Calculated properties

L12 Al3Sc Σ5 (310)[001] symmetric tilt boundary with Ta replacing Sc, 0.95 solute atoms per nm² by r2SCAN + Landauer transport (remark: this method missed its lab check on pure metals' clean boundaries; may not be converged) → change in specific resistance relative to the clean grain boundary -0.010 fΩ m², area-specific resistance 1.79 fΩ m², average reflection probability R 50.8 %, areal Landauer conductance 0.2846 ×10¹⁵ S/m²
C-decorated Σ5 (310)[001] symmetric tilt grain boundary in bcc W, interstitial, 3.15 solute atoms per nm² by r2SCAN + Landauer transport (remark: this method missed its lab check on pure metals' clean boundaries; the solute changed the boundary's structure; may not be converged) → change in specific resistance relative to the clean grain boundary 0.46 fΩ m², area-specific resistance 1.59 fΩ m², average reflection probability R 58.0 %, areal Landauer conductance 0.3652 ×10¹⁵ S/m²